Relaxed structures from a DFT study of these cases:
- a Zn vacancy near the interface of amorphous HfO2 on amorphous InGaZn4O7
- a Zn vacancy with added 2 H near the interface of amorphous HfO2 on amorphous InGaZn4O7

They can include metastable forms and reference structures, such as a clean host or a free molecule. Learned potentials proposed many of the starting structures, and made any amorphous part.

A periodic cell (Ga11Hf40In11O157Zn43, charge +1, net moment 1 μB), relaxed in HSE06:
262
Lattice="11 0 0 0 11 0 0 0 26.5684" pbc="T T T"
O 4.397 8.608 0.211
O 10.989 7.088 0.517
O 2.997 6.46 0.659
In 1.483 2.469 0.9
O 6.777 8.938 0.948
O 9.756 9.459 0.859
Zn 7.345 7.063 1.069
Zn 0.216 10.741 1.06
O 6.18 5.508 1.298
Zn 5.882 1.781 1.482
O 1.307 4.442 1.501
Zn 2.879 8.319 1.515
In 8.014 10.471 1.536
O 5.161 10.961 1.531
O 1.879 9.912 1.586
O 10.877 1.531 2.029
Zn 4.432 5.952 2.001
Zn 3.33 0.027 2.242
O 7.819 1.39 2.207
Zn 10.206 7.852 2.174
O 2.618 1.82 2.533
Zn 5.537 9.114 2.528
O 5.365 3.215 2.628
O 8.891 4.053 2.646
Ga 9.296 2.294 2.747
Zn 6.909 4.324 2.686
O 8.453 7.164 2.729
O 4.272 7.737 2.944
Zn 1.462 5.093 3.286
O 3.449 5.349 3.616
O 7.052 9.92 3.607
O 0.091 6.458 3.66
Zn 0.952 1.766 3.774
In 3.725 3.148 3.815
O 10.2 9.1 3.997
In 9.055 5.609 4.088
O 3.968 10.492 4.077
Zn 8.181 8.527 4.286
Zn 5.766 0.079 4.543
O 9.879 1.786 4.489
O 1.695 3.446 4.503
O 2.141 8.322 4.548
O 7.107 4.797 4.611
Ga 3.547 6.992 4.618
Ga 0.377 7.875 4.82
Zn 10.036 10.859 4.82
O 5.032 1.938 5.046
O 1.2 0.256 5.159
Ga 2.66 9.986 5.194
Zn 6.378 3.258 5.456
O 8.239 7.122 5.596
O 9.986 4.856 5.853
O 4.905 7.269 5.902
Zn 0.989 4.542 6.019
Zn 9.474 2.955 6.093
O 2.286 6.024 6.109
Zn 6.496 6.063 6.052
O 8.981 10.49 6.399
O 0.121 7.849 6.64
O 5.977 10.736 6.559
O 5.262 4.37 6.727
Ga 1.105 1.25 6.75
Zn 4.635 1.315 6.825
O 7.699 2.352 6.788
O 3.13 9.463 6.929
O 0.275 2.834 7.019
Zn 5.174 8.905 7.021
Ga 7.629 0.484 7.109
Zn 3.867 5.554 7.165
In 9.285 6.433 7.278
O 2.804 1.169 7.434
Zn 10.211 9.393 7.488
Zn 1.925 7.596 7.561
O 0.405 10.93 7.89
O 7.332 5.646 7.977
In 6.407 3.72 8.431
O 5.148 2.042 8.541
Ga 2.541 10.51 8.503
O 3.389 6.743 8.629
O 10.387 5.477 8.738
O 9.316 8.105 8.687
O 6.092 8.371 8.806
Zn 0.238 3.736 8.903
O 7.649 0.23 8.968
Zn 3.169 2.374 9.217
O 2.141 3.998 9.157
O 1.902 8.868 9.251
O 4.136 10.373 9.522
Zn 5.69 0.496 9.599
Ga 0.106 0.643 9.62
In 7.912 9.237 9.612
In 6.269 6.455 9.709
Zn 4.068 8.419 9.685
O 10.232 2.218 9.801
O 1.912 0.727 9.912
O 5.12 4.718 9.865
In 3.175 5.429 10.31
Ga 9.889 6.243 10.307
O 7.331 3.428 10.385
Zn 8.096 1.648 10.53
O 10.245 10.308 10.523
O 8.055 6.49 10.884
In 0.834 8.968 11.003
O 3.737 2.258 11.128
O 4.564 7.086 11.051
O 6.336 1.033 11.335
O 0.074 7.151 11.338
Zn 5.562 2.981 11.436
O 10.145 4.657 11.423
In 3.403 0.176 11.595
O 7.882 9.392 11.638
Zn 10.494 2.76 11.689
Zn 8.191 4.604 11.675
O 4.82 9.668 12.062
O 2.244 5 12.161
Zn 9.337 10.637 12.249
Zn 2.467 2.976 12.347
O 1.655 10.274 12.331
O 8.987 1.611 12.363
O 2.59 7.733 12.639
Zn 6.447 10.575 12.635
Zn 7.984 7.71 12.666
Ga 4.687 7.991 12.705
Zn 0.197 5.646 12.8
O 0.789 2.273 12.965
O 5.055 3.974 13.171
O 6.18 7.043 13.417
O 3.947 0.865 13.53
O 8.124 4.367 13.607
O 9.457 6.824 13.62
O 1.853 7.62 13.695
Zn 3.369 4.982 13.767
Ga 8.345 2.512 13.918
O 10.011 9.999 13.941
Zn 6.338 5.113 14.006
Zn 0.906 10.907 13.975
O 6.673 1.898 14.147
O 7.155 9.419 14.168
O 2.814 3.181 14.426
Zn 10.598 8.177 14.431
O 10.874 4.779 14.624
O 4.363 8.513 14.595
Hf 4.82 2.309 14.652
Hf 0.803 2.927 14.93
Zn 3.905 10.501 14.861
O 9.716 2.27 15.159
O 2.136 9.807 15.327
Hf 9.15 5.678 15.393
O 3.099 5.854 15.452
Hf 6.202 7.924 15.462
O 0.968 1.023 15.581
Hf 8.537 9.943 15.579
O 6.886 5.998 15.763
Hf 2.693 7.841 15.841
O 8.809 7.859 15.905
O 0.673 7.57 15.972
O 4.849 0.796 16.111
O 5.01 3.854 16.082
O 8.269 4.029 16.301
O 7.858 0.67 16.38
O 10.299 9.802 16.552
O 6.734 9.422 16.713
O 1.619 3.479 16.802
O 4.729 7.487 16.851
Hf 8.968 2.24 17.091
Hf 3.27 4.604 17.06
Hf 1.186 10.602 17.057
Hf 6.597 4.57 17.408
O 9.845 5.97 17.356
Hf 6.115 0.178 17.55
Hf 10.356 7.924 17.549
O 2.505 8.906 17.648
O 2.134 0.937 18.138
O 10.401 0.98 18.07
O 7.322 2.816 18.241
O 10.204 3.484 18.239
O 2.849 6.221 18.237
O 4.834 4.375 18.49
Hf 0.954 2.432 18.559
Hf 4.051 8.003 18.61
O 8.768 8.609 18.734
O 4.893 9.929 18.726
O 7.528 5.773 18.759
O 0.222 9.544 18.755
O 7.628 0.289 18.944
O 5.222 1.566 19.186
O 2.352 3.85 19.23
Hf 9.399 5.084 19.239
O 0.463 7.069 19.349
Hf 9.456 10.567 19.506
O 5.643 7.488 19.839
Hf 4.243 3.279 20.083
Hf 1.849 5.686 20.097
Hf 7.695 7.771 20.212
Hf 7.253 1.964 20.275
Hf 4.418 0.023 20.379
Hf 1.126 8.826 20.389
O 8.593 3.644 20.458
O 2.922 7.612 20.469
O 2.481 10.34 20.451
O 0.685 2.058 20.554
O 9.071 1.138 20.743
O 10.944 4.769 20.678
O 8.991 6.458 20.882
O 3.4 1.667 21.122
O 5.946 3.413 21.102
O 8.588 9.442 21.105
O 10.988 10.411 21.097
O 3.618 5.043 21.162
O 6.199 0.498 21.35
Hf 10.04 2.724 21.581
Hf 4.793 7.428 21.708
Hf 1.647 0.713 21.812
O 4.681 9.506 21.806
O 0.005 8.027 22.058
O 6.751 8.126 22.158
O 1.457 6.014 22.256
Hf 10.245 5.935 22.442
O 5.847 5.926 22.625
O 7.89 2.485 22.67
Hf 9.854 9.841 22.78
Hf 6.387 10.155 22.827
O 10.908 1.222 22.925
Hf 6.626 4.07 22.948
O 1.806 9.722 22.95
O 1.838 3.371 23.05
Hf 3.062 4.791 23.143
O 10.35 3.979 23.16
O 3.581 7.239 23.326
O 8.312 5.499 23.41
Hf 1.552 7.74 23.486
O 8.234 10.851 23.465
O 4.691 3.539 23.649
O 2.383 1.049 23.764
O 8.87 8.252 23.756
Hf 7.141 7.104 24.06
O 5.71 0.597 24.19
O 10.979 6.716 24.437
Hf 0.616 2.494 24.484
O 5.929 8.852 24.525
Hf 7.821 1.491 24.638
O 10.865 9.612 24.634
Hf 4.072 1.944 24.87
O 7.248 3.562 24.94
Zn 9.198 4.138 24.87
O 2.49 5.716 24.876
Hf 1.89 10.455 24.95
O 9.596 2.077 25.067
O 5.628 6.12 25.23
O 2.228 8.451 25.268
Hf 3.954 7.19 25.486
Hf 9.894 8.087 25.617
O 3.689 0.049 25.737
O 2.437 2.899 25.672
O 0.021 4.103 25.723
O 8.211 7.031 25.878
O 0.857 0.853 26.042
Hf 5.539 10.169 26.129
O 7.322 0.284 26.233
Zn 5.956 4.396 26.225
O 5.196 2.573 26.365
Hf 1.148 5.602 26.438

A periodic cell (Ga11Hf40In11O157Zn43, charge +2), relaxed in HSE06:
262
Lattice="11 0 0 0 11 0 0 0 26.5684" pbc="T T T"
O 4.387 8.649 0.168
O 10.98 7.108 0.512
O 2.992 6.487 0.639
O 9.748 9.478 0.843
In 1.478 2.496 0.896
O 6.781 8.965 0.908
Zn 0.211 10.759 1.043
Zn 7.313 7.079 1.062
O 6.159 5.508 1.309
Zn 2.861 8.36 1.431
O 5.165 0 1.484
Zn 5.89 1.814 1.465
O 1.346 4.472 1.501
In 8.015 10.501 1.512
O 1.855 9.93 1.629
O 10.877 1.556 2.009
Zn 4.401 5.959 1.97
Zn 3.336 0.059 2.185
O 7.818 1.423 2.196
Zn 10.19 7.87 2.152
O 2.611 1.832 2.528
Zn 5.543 9.198 2.483
O 8.882 4.081 2.644
Ga 9.3 2.325 2.722
O 5.365 3.196 2.683
Zn 6.893 4.338 2.704
O 8.444 7.172 2.713
O 4.3 7.787 2.838
Zn 1.49 5.149 3.279
O 0.103 6.483 3.643
O 7.094 9.957 3.575
O 3.461 5.435 3.684
Zn 0.954 1.774 3.772
In 3.704 3.154 3.825
O 10.238 9.144 3.951
O 4.04 10.44 3.971
In 9.031 5.621 4.092
Zn 8.152 8.512 4.25
Zn 5.794 0.104 4.526
O 9.911 1.799 4.46
O 1.691 3.48 4.467
Ga 3.747 7.132 4.514
O 7.078 4.763 4.632
O 2.221 8.289 4.71
Ga 0.407 7.916 4.758
Zn 10.017 10.882 4.754
O 4.922 1.903 5.114
O 1.316 0.305 5.198
Ga 2.752 10.024 5.153
Zn 6.291 3.231 5.463
O 8.245 7.125 5.564
O 9.955 4.83 5.844
O 5.038 7.383 5.789
Zn 0.916 4.466 5.991
Zn 9.477 2.931 6.08
Zn 6.457 6.031 6.062
O 9.087 10.598 6.418
O 2.164 5.835 6.467
O 0.014 7.831 6.542
O 6.092 10.736 6.514
Ga 1.156 1.225 6.815
O 7.713 2.347 6.753
O 5.31 4.346 6.828
Zn 4.566 1.103 6.857
O 3.446 9.817 6.854
O 0.287 2.794 7.03
Zn 5.321 8.909 6.992
Ga 7.676 0.501 7.126
In 9.32 6.436 7.248
Zn 3.691 5.169 7.419
Zn 10.219 9.405 7.424
Zn 1.573 7.199 7.625
O 2.758 1.216 7.739
O 7.424 5.628 7.899
O 0.516 10.853 7.944
In 6.607 3.611 8.378
O 5.251 1.973 8.488
Ga 2.595 10.335 8.48
O 10.651 5.588 8.691
O 9.435 8.121 8.684
Zn 0.558 3.849 8.834
O 4.197 6.513 8.787
O 6.237 8.417 8.8
O 7.672 0.203 8.99
O 2.528 4.207 8.953
O 2.008 8.499 8.966
Zn 3.424 2.51 9.123
Zn 5.713 0.399 9.546
In 6.291 6.397 9.515
O 4.176 10.249 9.542
Ga 0.203 0.615 9.655
Zn 4.224 8.31 9.662
In 8.021 9.208 9.659
O 0.004 2.343 9.921
O 7.974 3.348 9.901
O 5.448 4.488 10.225
O 1.807 10.898 10.221
Ga 9.935 6.149 10.288
Zn 7.962 1.58 10.541
In 3.483 5.375 10.496
O 10.169 10.332 10.477
In 0.752 8.903 10.593
O 8.078 6.439 10.785
O 3.515 2.139 11.034
O 6.184 1.163 11.288
O 4.491 7.142 11.251
O 10.999 7.201 11.319
Zn 8.149 4.485 11.449
Zn 5.353 2.934 11.511
O 10.182 4.649 11.475
In 3.483 0.063 11.563
Zn 10.505 2.747 11.748
O 7.874 9.386 11.677
O 2.29 4.864 12.12
O 4.976 9.782 12.167
O 8.953 1.56 12.268
Zn 9.318 10.579 12.259
Zn 2.364 2.839 12.401
O 1.851 9.451 12.37
Zn 8.032 7.661 12.603
O 2.366 8.161 12.679
Ga 4.841 8.099 12.772
Zn 0.054 5.76 12.873
Zn 6.453 10.854 12.865
O 0.732 1.968 13.08
O 4.97 3.927 13.228
O 7.957 4.226 13.352
O 3.74 0.881 13.502
O 6.273 7.081 13.455
O 9.468 6.875 13.69
O 1.654 7.606 13.744
Ga 8.237 2.451 13.826
Zn 3.256 4.987 13.793
Zn 6.323 5.13 13.905
O 6.568 1.685 14
O 10.041 10.055 13.961
Zn 0.723 0.111 14.146
O 7.144 9.486 14.223
Zn 10.745 8.245 14.339
O 2.707 3.165 14.426
O 4.347 8.527 14.591
Hf 4.72 2.296 14.651
O 10.789 4.776 14.652
Zn 3.842 10.497 14.86
Hf 0.727 2.978 14.994
O 9.61 2.231 15.065
O 2.013 9.915 15.273
Hf 9.114 5.767 15.496
O 3.058 5.87 15.466
Hf 6.25 7.92 15.515
Hf 8.51 9.941 15.627
O 6.869 5.947 15.721
O 0.838 1.152 15.812
Hf 2.607 7.861 15.766
O 0.614 7.555 16.017
O 8.648 7.869 15.971
O 4.794 0.779 16.075
O 4.94 3.794 16.071
O 8.263 4.037 16.249
O 7.809 0.681 16.382
O 10.293 9.793 16.577
O 1.576 3.546 16.815
O 4.745 7.45 16.839
O 6.694 9.446 16.768
Hf 8.946 2.243 17.046
Hf 3.235 4.638 17.09
Hf 1.174 10.62 17.128
Hf 6.558 4.538 17.37
O 9.83 6.011 17.396
O 2.524 8.939 17.549
Hf 6.074 0.206 17.564
Hf 10.365 7.959 17.616
O 10.332 0.989 18.13
O 2.114 0.966 18.206
O 7.29 2.788 18.183
O 10.165 3.503 18.188
O 2.819 6.251 18.253
O 4.806 4.385 18.476
Hf 0.909 2.459 18.565
Hf 4.042 8.013 18.572
O 7.479 5.724 18.699
O 4.839 9.957 18.727
O 8.771 8.649 18.774
O 0.242 9.575 18.789
O 7.576 0.277 18.964
O 5.191 1.585 19.182
O 2.316 3.876 19.226
Hf 9.334 5.073 19.238
O 0.459 7.129 19.368
Hf 9.43 10.602 19.525
O 5.627 7.518 19.825
Hf 4.21 3.302 20.083
Hf 1.818 5.715 20.101
Hf 7.663 7.828 20.24
Hf 7.209 1.967 20.259
Hf 4.383 0.043 20.388
O 8.556 3.632 20.431
O 2.909 7.649 20.457
Hf 1.109 8.852 20.455
O 2.448 10.376 20.468
O 0.626 2.097 20.559
O 10.899 4.806 20.663
O 9.014 1.145 20.771
O 8.939 6.472 20.852
O 3.366 1.702 21.114
O 5.92 3.434 21.089
O 10.94 10.437 21.11
O 3.587 5.066 21.154
O 8.507 9.493 21.152
O 6.159 0.54 21.364
Hf 9.974 2.731 21.611
Hf 4.757 7.453 21.696
Hf 1.612 0.76 21.801
O 4.676 9.528 21.799
O 10.944 8.042 22.077
O 1.428 6.045 22.244
O 6.72 8.122 22.157
Hf 10.208 5.954 22.42
O 5.792 5.942 22.633
O 7.883 2.529 22.672
Hf 9.831 9.879 22.808
Hf 6.41 10.165 22.802
O 10.88 1.24 22.939
Hf 6.593 4.1 22.936
O 1.761 9.721 22.922
O 1.81 3.396 23.047
Hf 3.039 4.813 23.136
O 10.324 4.009 23.164
O 3.547 7.275 23.316
O 8.283 5.535 23.372
Hf 1.506 7.747 23.505
O 8.225 10.904 23.478
O 4.664 3.556 23.639
O 2.374 1.067 23.739
O 8.814 8.31 23.787
Hf 7.114 7.119 24.067
O 5.701 0.607 24.192
O 10.931 6.728 24.435
Hf 0.594 2.523 24.49
O 5.915 8.873 24.5
Hf 7.798 1.534 24.644
O 10.851 9.62 24.636
Hf 4.056 1.961 24.861
O 7.229 3.609 24.93
Zn 9.179 4.178 24.875
O 2.453 5.756 24.856
Hf 1.871 10.479 24.921
O 9.575 2.116 25.074
O 5.606 6.144 25.238
O 2.201 8.48 25.271
Hf 3.94 7.225 25.458
Hf 9.859 8.101 25.621
O 3.664 0.073 25.726
O 2.421 2.92 25.662
O 0.007 4.123 25.737
O 8.196 7.006 25.876
O 0.847 0.869 26.027
Hf 5.536 10.207 26.087
O 7.316 0.326 26.228
Zn 5.943 4.421 26.22
O 5.179 2.601 26.36
Hf 1.135 5.624 26.436

A periodic cell (Ga11Hf40In11O157Zn43, charge +3, net moment 1 μB), relaxed in HSE06:
262
Lattice="11 0 0 0 11 0 0 0 26.5684" pbc="T T T"
O 4.403 8.659 0.108
O 10.96 7.096 0.522
O 2.99 6.5 0.647
In 1.485 2.515 0.883
O 6.777 8.985 0.895
O 9.751 9.476 0.851
Zn 0.186 10.788 1.033
Zn 7.331 7.119 1.088
O 6.17 5.559 1.336
O 5.154 0.022 1.436
Zn 2.884 8.389 1.417
Zn 5.973 1.768 1.517
O 1.369 4.486 1.506
O 1.884 9.976 1.474
In 8.029 10.486 1.537
O 10.88 1.573 1.992
Zn 4.4 5.98 1.984
Zn 3.334 0.086 2.154
O 7.837 1.41 2.237
Zn 10.199 7.875 2.171
O 2.608 1.848 2.523
O 5.318 3.234 2.544
Zn 5.532 9.227 2.466
O 8.866 4.091 2.641
Ga 9.315 2.343 2.731
Zn 6.877 4.341 2.714
O 8.448 7.194 2.728
O 4.285 7.819 2.822
Zn 1.497 5.164 3.29
O 0.105 6.496 3.641
O 7.081 9.956 3.568
O 3.478 5.451 3.683
Zn 0.966 1.802 3.773
In 3.72 3.173 3.801
O 10.245 9.16 3.949
O 4.029 10.472 3.949
In 9.024 5.632 4.099
Zn 8.154 8.53 4.272
Zn 5.79 0.102 4.533
O 9.935 1.82 4.459
O 1.711 3.501 4.469
Ga 3.745 7.153 4.513
O 7.06 4.779 4.622
O 2.219 8.311 4.683
Ga 0.407 7.926 4.762
Zn 10.046 10.9 4.764
O 4.953 1.939 5.074
Ga 2.754 10.041 5.147
O 1.314 0.319 5.191
Zn 6.319 3.251 5.501
O 8.247 7.131 5.571
O 9.96 4.846 5.842
O 5.047 7.413 5.772
Zn 0.925 4.488 5.994
Zn 9.491 2.946 6.089
Zn 6.452 6.051 6.073
O 2.181 5.864 6.443
O 9.079 10.603 6.404
O 0.024 7.848 6.546
O 6.082 10.768 6.512
Ga 1.164 1.242 6.812
Zn 4.583 1.165 6.839
O 7.727 2.365 6.76
O 5.314 4.36 6.835
O 3.43 9.801 6.846
O 0.299 2.813 7.028
Zn 5.314 8.928 7
Ga 7.68 0.517 7.124
In 9.321 6.45 7.26
Zn 3.688 5.176 7.418
Zn 10.219 9.422 7.424
Zn 1.619 7.245 7.595
O 2.776 1.227 7.717
O 7.416 5.65 7.907
O 0.516 10.875 7.939
In 6.607 3.64 8.402
O 5.254 1.998 8.485
Ga 2.601 10.354 8.473
O 10.619 5.58 8.704
O 9.435 8.142 8.684
Zn 0.549 3.859 8.84
O 4.187 6.526 8.78
O 6.233 8.434 8.797
O 2.521 4.218 8.942
O 7.675 0.22 8.986
O 2.018 8.517 8.965
Zn 3.42 2.523 9.12
Zn 5.715 0.416 9.533
In 6.28 6.42 9.529
O 4.18 10.265 9.536
Ga 0.202 0.627 9.655
Zn 4.206 8.323 9.653
In 8.017 9.223 9.659
O 0 2.354 9.93
O 7.963 3.371 9.931
O 5.435 4.503 10.226
O 1.809 10.912 10.214
Ga 9.924 6.151 10.302
Zn 7.961 1.594 10.545
In 3.471 5.384 10.49
O 10.171 10.342 10.477
In 0.748 8.908 10.583
O 8.068 6.456 10.8
O 3.509 2.153 11.03
O 4.493 7.151 11.238
O 6.179 1.17 11.283
O 10.995 7.21 11.32
Zn 5.348 2.943 11.504
Zn 8.146 4.506 11.481
O 10.175 4.66 11.497
In 3.485 0.076 11.553
O 7.864 9.41 11.679
Zn 10.508 2.759 11.757
O 2.284 4.867 12.122
O 4.963 9.791 12.181
O 8.953 1.575 12.274
Zn 9.322 10.593 12.255
Zn 2.37 2.836 12.417
O 1.86 9.442 12.356
Zn 8.015 7.678 12.606
O 2.364 8.151 12.669
Ga 4.825 8.102 12.766
Zn 6.462 10.848 12.843
Zn 0.07 5.775 12.873
O 0.731 1.981 13.103
O 4.967 3.928 13.23
O 7.961 4.248 13.392
O 3.729 0.907 13.495
O 6.252 7.079 13.459
O 9.454 6.886 13.691
O 1.645 7.607 13.737
Ga 8.232 2.459 13.83
Zn 3.255 4.993 13.788
Zn 6.31 5.134 13.921
O 6.567 1.683 13.997
O 10.031 10.069 13.964
Zn 0.701 0.139 14.163
O 7.137 9.468 14.223
Zn 10.736 8.254 14.324
O 2.709 3.18 14.454
O 4.331 8.536 14.591
Hf 4.727 2.301 14.651
O 10.793 4.787 14.659
Zn 3.825 10.508 14.836
Hf 0.726 2.992 15.009
O 9.601 2.244 15.077
O 1.998 9.93 15.27
Hf 9.107 5.763 15.482
O 3.054 5.877 15.463
Hf 6.226 7.926 15.507
Hf 8.498 9.951 15.62
O 6.866 5.967 15.739
O 0.816 1.169 15.846
Hf 2.596 7.867 15.755
O 0.604 7.572 16.011
O 8.673 7.877 15.995
O 4.781 0.776 16.072
O 4.967 3.809 16.075
O 8.248 4.046 16.27
O 7.787 0.687 16.379
O 10.269 9.815 16.584
O 1.585 3.549 16.837
O 4.726 7.449 16.837
O 6.691 9.438 16.77
Hf 8.931 2.244 17.047
Hf 3.245 4.638 17.073
Hf 1.161 10.608 17.127
Hf 6.561 4.568 17.39
O 9.819 5.999 17.389
O 2.508 8.929 17.549
Hf 6.051 0.191 17.555
Hf 10.33 7.956 17.587
O 2.096 0.938 18.231
O 10.296 0.985 18.164
O 7.283 2.81 18.197
O 10.168 3.5 18.182
O 2.814 6.228 18.262
O 4.806 4.377 18.485
Hf 0.904 2.444 18.563
Hf 4.021 8.001 18.568
O 7.497 5.775 18.749
O 4.832 9.939 18.735
O 8.775 8.636 18.833
O 0.225 9.559 18.774
O 7.563 0.28 18.949
O 5.177 1.571 19.187
Hf 9.367 5.067 19.243
O 2.312 3.844 19.26
O 0.435 7.091 19.36
Hf 9.403 10.597 19.526
O 5.596 7.46 19.81
Hf 4.203 3.278 20.079
Hf 1.817 5.694 20.098
Hf 7.203 1.963 20.228
Hf 7.632 7.729 20.207
Hf 4.39 0.014 20.407
O 8.561 3.617 20.427
Hf 1.088 8.817 20.42
O 2.883 7.628 20.463
O 2.444 10.335 20.493
O 0.609 2.07 20.563
O 10.906 4.788 20.668
O 8.986 1.125 20.79
O 8.929 6.429 20.907
O 3.362 1.672 21.132
O 5.922 3.411 21.091
O 10.905 10.393 21.1
O 3.601 5.075 21.156
O 8.367 9.514 21.215
O 6.166 0.536 21.364
Hf 9.958 2.709 21.618
Hf 4.744 7.389 21.683
Hf 1.592 0.73 21.777
O 4.737 9.473 21.768
O 6.722 8 22.123
O 10.955 8.007 22.062
O 1.427 6.005 22.261
Hf 10.221 5.927 22.44
O 7.925 2.536 22.719
O 5.774 5.886 22.665
Hf 6.572 10.058 22.661
Hf 9.862 9.826 22.82
Hf 6.572 4.048 22.939
O 10.885 1.22 22.951
O 1.713 9.706 22.96
O 1.858 3.35 23.084
Hf 3.05 4.801 23.139
O 10.372 3.99 23.159
O 3.549 7.269 23.326
O 8.272 5.423 23.486
Hf 1.51 7.723 23.493
O 8.28 10.861 23.525
O 4.654 3.514 23.598
O 2.385 1.008 23.715
O 8.848 8.224 23.741
Hf 7.116 7.088 24.067
O 5.745 0.638 24.187
O 10.947 6.701 24.448
O 6.04 8.904 24.444
Hf 0.606 2.493 24.495
Hf 7.801 1.484 24.638
Hf 4.016 1.857 24.669
O 10.818 9.613 24.669
Zn 9.201 4.145 24.853
O 2.473 5.711 24.872
O 7.075 3.487 24.994
Hf 1.857 10.437 24.96
O 9.56 2.177 25.087
O 5.605 6.167 25.245
O 2.163 8.434 25.283
Hf 3.917 7.205 25.465
Hf 9.858 8.074 25.632
O 3.688 0.043 25.666
O 2.537 2.828 25.685
O 0.084 4.084 25.749
O 8.183 7.01 25.887
O 0.83 0.88 25.992
Hf 5.575 10.203 26.028
O 7.319 0.359 26.271
O 5.242 2.663 26.322
Zn 5.989 4.533 26.261
Hf 1.145 5.635 26.448
